Computed values

formula & space group & case & functional & remark & result \\
\hline
otherwise clean Si(001)-2×1 with one Sb atom substituted at the nearest equivalent top-layer site that is not bonded to the site & - & reaction H* + H* → H2(g) (recombinative desorption) at neighbouring atoms of two dimers in one row (Si-H and Si-H), 2.36 nm² cell & r2SCAN+rVV10 & a bare dimer is flat rather than buckled in some state & H-H distance at the transition state (a bond that the reaction forms) 0.81 Å; Si-H distance at the transition state (a bond that the reaction breaks, shorter of two) 2.21 Å; Si-H distance at the transition state (a bond that the reaction breaks, longer of two) 2.22 Å; lower bound on the transition state's imaginary frequency 342 cm-1 \\
rutile TiO$_2$ with 2 Ti replaced by Nd and 1 oxygen vacancy in a supercell of 16 formula units & - & lowest arrangement found, stress-free, space group P1, the ideal rutile cell's axes a ≤ b, single domain at 0 K and fixed strain & r2SCAN+rVV10 with PBEsol's Born charges and ε∞ & this method missed its lab check; the rutile cell is partly reconstructed; the rutile cell can't hold a distortion that may lower it; the cell is polar, so this may be a frozen ferroelectric's response; undoped rutile TiO2 comes out much too soft & permittivity between fields of ±1 MV/cm (along c) 122; polarization induced by 1 MV/cm (along c, in the stiffer sense) 8.11 μC/cm²; energy density stored at 1 MV/cm (along c, in the stiffer sense) 3.92 J/cm³; polarization induced by 1 MV/cm (along c, in the softer sense) 13.33 μC/cm²; energy density stored at 1 MV/cm (along c, in the softer sense) 7.31 J/cm³ \\
InGaZnO$_4$ (amorphous) & - & hydroxyl's H at interstitial H (charge +1) & HSE06 on r2SCAN geometries & such values missed their lab check, which had only other elements; a learned potential made the glass; some sites aren't minima in HSE06; some sites include a lasting rearrangement of the glass & size of the quadrupole coupling C_Q of ²H (mean over the 6 sites where its O is bonded to 2 In and 1 Ga) 0.255 MHz; size of the quadrupole coupling C_Q of ²H (mean over the 4 sites where its O is bonded to 2 In and 1 Zn) 0.213 MHz; size of the quadrupole coupling C_Q of ²H (mean over the 3 sites where its O is bonded to 3 In) 0.264 MHz; size of the quadrupole coupling C_Q of ²H (mean over the 8 sites where its O is bonded to 1 In and 1 Ga) 0.193 MHz; size of the quadrupole coupling C_Q of ²H (mean over the 8 sites where its O is bonded to 1 In, 1 Ga and 1 Zn) 0.251 MHz; size of the quadrupole coupling C_Q of ²H (mean over the 4 sites where its O is bonded to 1 In and 1 Zn) 0.259 MHz \\
non-crystalline In-Ga oxide of metal composition In:Ga = 1:1 & - & O atom (bonded to 3 In and 1 Ga at 1.86 to 2.31 Å), defect-free, quenched sample 2 & r²SCAN & such values missed their lab check; a learned potential made the glass & quadrupole coupling C_Q of ¹⁷O -1.76 MHz; field-gradient asymmetry η 0.50 \\
Si(100)-(2×1), with one F on each dimer atom & - & reacted acetic acid (inserted into a surface Si-Si bond), coverage 0.85 per nm² & r2SCAN on r2SCAN+rVV10 geometries & other products may be lower & shift of the vacuum level by the adsorbate (relative to the adsorbate-free surface) -0.91 eV \\
the aqueous cleavage of the Si-Si bond of SiH3-SiH3 (a cluster model of silicon) by water (helped by F⁻) & - & 3 further explicit waters, etchant at 1 mol/L, direct path with no adduct & LC-ωPBE-D3(BJ)/SMD//B3LYP-D4 & this method missed its lab check; the change with temperature is unreliable; rough, as its top isn't a saddle & log10 of the Eyring rate per bond in s⁻¹ (80 °C, 1 mol/L of etchant) -6.4 \\
I & Immm & r2SCAN structure, axes a < b < c & HSE06 + Boltzmann transport with a constant mean free path & not checked against measurements; without dispersion, so weakly bound layers or chains may lie too far apart; the lattice has imaginary phonons at 295 K in one or more functionals & transverse orbital magnetoresistance Δρ/ρ (averaged over three axes, with field times mean free path at 100 T nm) 0.10 %; transverse orbital magnetoresistance Δρ/ρ (averaged over three axes, with field times mean free path at 1000 T nm) 8.7 %; longitudinal orbital magnetoresistance Δρ/ρ (averaged over three axes, with field times mean free path at 100 T nm) 0.093 %; longitudinal orbital magnetoresistance Δρ/ρ (averaged over three axes, with field times mean free path at 1000 T nm) 6.6 % \\
aqueous conversion of [CrCl2(H2O)3] (square pyramidal, quintet) to [CrCl2(H2O)4] (octahedral, quintet) & - & balanced by liquid water & r2SCAN-D4/SMD//B3LYP-D4 with no outer waters & not checked against measurements & standard Gibbs energy change at 25 °C 12.8 kJ/mol \\
the reaction TiCpNCl* → TiCpCl* + N* on N/Ti-terminated TiN(100) & - & - & rev-vdW-DF2 & this method puts whole depositions too far uphill & reaction energy (each species adsorbed separately) 2.33 eV \\
monoclinic ZrO2 & P21/c & Re on Zr's site, net spin 0 μB at charge -3 and 1 μB at charge -4, in a metastable form at charge -3 & HSE & one charge is never the lowest (negative U); a lower electronic state was found; such energies were too low in their lab check & vertical emission energy if radiative (electron capture at charge -3) 0.15 eV; vertical photoionization energy (electron release from charge -4) 2.09 eV \\
RhSi & P213 & interstitial Rh & LAK + defect scattering theory & not checked against measurements; only the initial slope, as a whole at.% may add far less; another form has nearly the same energy & residual resistivity in the dilute limit 292 μΩ cm per at.% \\
gas-phase reaction Ge(dmae)2 → Ge(dmae) + dmae & - & dmae: 2-dimethylaminoethoxo & a collision-limit estimate on PBE0-D3(BJ) & not checked against measurements & log10 of an upper bound on the high-pressure rate constant in s⁻¹ (200 °C) -19.4; log10 of an upper bound on the high-pressure rate constant in s⁻¹ (300 °C) -12.3; log10 of an upper bound on the high-pressure rate constant in s⁻¹ (400 °C) -7.3 \\
gaseous WSCl2 & - & name: dichlorosulfidotungsten & r2SCAN-D4//ωB97X-D3(BJ) & the singlet is spin-contaminated, so the true gap may differ much; a ground state's spin is unsure & electronic energy of the singlet relative to the triplet 0.04 eV \\
amorphous In-Ga-Zn oxide (In:Ga:Zn = 4:2:3) & - & O atom (bonded to 2 In and 1 Ga; 2.79 Å from the defect) at an O vacancy holding two H (charge +2; as one H on metal and a hydroxyl; the missing O was bonded to 4 In; nearest metals In at 2.1 Å, In at 2.3 Å, In at 2.6 Å, In at 2.6 Å and In at 3.3 Å) & LAK on r2SCAN geometries & such values missed their lab check; a learned potential made the glass & quadrupole coupling C_Q of ¹⁷O 4.74 MHz \\
wurtzite AlN alloyed with Ti at 8.33% of the metal sites and C at 8.33% of the non-metal sites & - & stress-free, one quasi-random Al44Ti4C4N44 cell, single domain & LDA & not checked against measurements & piezoelectric constant e33 1.95 C/m²; piezoelectric constant e31 -0.69 C/m²; piezoelectric constant e15 -0.30 C/m²; piezoelectric constant e31,f of a clamped film -1.45 C/m² \\
the aqueous cleavage of the Ge-O bond of Ge(OH)3-OGe(OH)3 (a cluster model of GeO2) by NH3 & - & 3 further explicit waters, etchant at 1 mol/L, associative path & PBE0-D3(BJ)/SMD//B3LYP-D4 & this method missed its lab check; the change with temperature is unreliable & log10 of the Eyring rate per bond in s⁻¹ (80 °C, 1 mol/L of etchant) 2.4 \\